Computed values

We ran PBEsol+SOC on a rock-salt gadolinium phosphide(110) slab (10.0 Å thin film) and found that its N(E) within ~0.2 eV of E_F is 0.319 states/eV per atom, its largest single-site spin moment (m_max) is 6.777 μ_B and its maximum magnitude of the site-projected orbital moment is 0.065 μ_B. When a tetragonal La2AsSe(001) slab [I41/amd] (6.1 Å thin film) is calculated with PBEsol, the N(E) within ~0.2 eV of E_F is 0.506 states/eV per atom. When an orthorhombic FrGaP(100) slab [Immm] (5.8 Å thin film) is calculated with PBEsol, the N(E) within ~0.2 eV of E_F is 0.567 states/eV per atom. We ran HISS+SOC on a slab cut parallel to the (001) plane of AuIn (with a thickness of about 13 Å) (remark: doubtful) and found that its N(E) within ~0.2 eV of E_F is 0.313 states/eV per atom. When monoclinic La2PtSn2 [C2/m] is calculated with rev-vdW-DF2, the N(E) within ~0.2 eV of E_F is 0.625 states/eV per atom. When the (101) surface of Sr2Pd [I4/mcm] (7.6 Å film) is calculated with HSE12s (remark: doubtful: the cell's symmetry or starting geometry may have kept it from a lower structure), the N(E) within ~0.2 eV of E_F is 0.633 states/eV per atom. When a sheet of AgBrCl [Cm] (4 layers) is calculated with optB86b-vdW, the N(E) within ~0.2 eV of E_F is 0.712 states/eV per atom. We ran LDA on a monoclinic CoCuAl(100) slab [P21/m] (3.8 Å thin film) and found that its N(E) within ~0.2 eV of E_F is 1.090 states/eV per atom, its spin polarization near the Fermi level is -64.25 % and its largest single-site spin moment (m_max) is 1.362 μ_B. We ran PBEsol on the (11-20) surface of MgYAu2Zn2 [P-3m1] (8.9 Å film) and found that its N(E) within ~0.2 eV of E_F is 0.505 states/eV per atom. When monoclinic Zr2NiCu [P21/m] is calculated with HSE06, the N(E) within ~0.2 eV of E_F is 0.478 states/eV per atom. When hexagonal Ta2WMoP4 [P-6m2] is calculated with HSE06, the N(E) within ~0.2 eV of E_F is 0.381 states/eV per atom. We ran optB88-vdW on a monoclinic TaMoN(010) slab [Cm] (4.4 Å thin film) and found that its N(E) within ~0.2 eV of E_F is 0.552 states/eV per atom.